According to DFT-PBEsol, Al5AuRu4(110) surface in P4/mmm (thickness t = 8.6 Å) has a specific surface energy of 2.11 J/m^2. According to DFT (r2SCAN), Bi6Ga5In in C2/m has a ρ of 8.958 g/cm3, an average nearest-neighbour interatomic distance of 3.115 Å, an a-axis lattice constant of 9.824 Å, a unit-cell parameter b of 9.059 Å, a lattice parameter c of 7.504 Å and a lattice angle β of the conventional cell of 107.6 deg. According to DFT (r2SCAN), Cu2Si(10-10) surface in P-62m (thickness t = 4.0 Å) (remark: doubtful) has a density of states within about 0.2 eV of the Fermi energy of 0.475 states/eV per atom. At the SevenNet-l3i5 (machine-learned potential) level, Ru4Ir4Ni in I4/mmm shows an enthalpy of formation of 0.03 eV atom⁻¹. At the DD-RSH-CAM+SOC level, chalcopyrite zinc silicon arsenide shows a calculated maximum gap around the Fermi energy of 1.688 eV and a calculated E_gap (HOMO-LUMO) of 1.688 eV. Experiment gives ZnSiAs2 (I-42d) a band gap of 1.7 eV (chalcopyrite, 300 K, direct). At the MS2 level, Y substituting for Ta in LaTaO4 in Cmc21 (1 in 4) (remark: doubtful: it includes the strain energy of another functional's geometry) shows a substitution energy of 2.57 eV. At the vdW-DF3-opt1 level, SnAg4La5(101) surface in P4/mmm (thickness t = 14.6 Å) (remark: doubtful: it includes the strain energy of another functional's geometry) shows a specific surface energy of 1.09 J/m^2. At the DFT-PBEsol level, the neutral N interstitial (N_{i}) in ZnTi2O in P21/m (32 atoms/cell) (remark: doubtful: it relaxed to a cell whose proportions differ from the given one's by over 8%) shows a density of states within about 0.4 eV of the Fermi energy of 0.641 states/eV per atom. According to vdW-DF-cx, Cd2RbK3Cl4Br4 in Amm2 (remark: doubtful: it includes the strain energy of another functional's geometry) has an enthalpy of formation of -1.81 eV atom⁻¹. According to r²SCAN+SOC, substitutional Cd on the Bi site (Cd_{Bi}) in BiZr2As in P63/mmc (substituted fraction x = 1/8) has a substitution energy of 1.80 eV. According to hybrid DFT (HSE06), a neutral vacancy on the Cd sublattice (V_{Cd}) in Hg3CdSe3Te in R3m (32-atom cell, chemical potentials of the pure elements) (remark: doubtful: it includes the strain energy of another functional's geometry) has a formation enthalpy of 3.42 eV. According to TASK, AlCrHfC in P-6m2 has a density of states within about 0.4 eV of the Fermi energy of 0.325 states/eV per atom, a degree of spin polarisation around EF of 11.95 % and a maximum site-projected spin moment of 2.520 μB.